Simulation summary

1. α-quartz SiO₂ (P3₂21), Br at the O position (Br_O): HSE (remark: a further charge may be stable; this method missed its lab check) highest stable charge 1 e, lowest stable charge -1 e
2. wurtzite AlN (P6₃mc), Sb at the Al position (Sb_Al): r2SCAN with HSE06 band edges highest stable charge 2 e, lowest stable charge -2 e
3. hexagonal La2O3 (P-3m1), Zn on La's site: r2SCAN with HSE06 band edges (remark: a further charge may be stable; this method missed its lab check) highest stable charge 1 e, lowest stable charge -3 e
4. zinc-blende InP, Ru at the In position (Ru_In): DD-RSH-CAM highest stable charge 1 e
5. ZrO₂ (P4₂/nmc), Ba at the Zr position (Ba_Zr): DD-RSH-CAM (remark: a further charge may be stable) highest stable charge 0.00 e, lowest stable charge -2 e
6. sinoite (Si₂ON₂), Rh at the Si position (Rh_Si): DD-RSH-CAM (remark: the carriers may be the host's own; a charge may not be stable) highest stable charge 3 e
7. 1T-HfS₂ (P3̄m1), interstitial Mg (Mgᵢ): HSE (remark: a further charge may be stable; a lower state may be missing; this method missed its lab check) highest stable charge 2 e, lowest stable charge 0.00 e
8. zinc-blende GaAs (F4̄3m), interstitial Li (Liᵢ): r2SCAN with HSE06 band edges (remark: a lower state may be missing) highest stable charge 1 e, lowest stable charge 0.00 e
9. ordered Mg₀.₅Zn₀.₅O (Pmc2₁), Sc at the Mg position (Sc_Mg), ordered alloy: DD-RSH-CAM (remark: a further charge may be stable; this method missed its lab check) highest stable charge 1 e, lowest stable charge 0.00 e
10. 4H-SiC (P6₃mc), Gd at the Si position (Gd_Si), 2a site, CN = 4 (C), d_avg = 1.88 Å: HSE (remark: not checked against measurements) highest stable charge 1 e, lowest stable charge -1 e
11. β-Si₃N₄, interstitial Pd (Pdᵢ): r2SCAN with HSE06 band edges (remark: a lower state may be missing; a further charge may be stable) highest stable charge 2 e, lowest stable charge -2 e
12. ordered Hf₀.₅Zr₀.₅O₂ (P2₁), Gd at the Zr position (Gd_Zr), ordered alloy: r2SCAN with HSE06 band edges (remark: the carriers may be the host's own; a charge may not be stable; this method missed its lab check) highest stable charge 1 e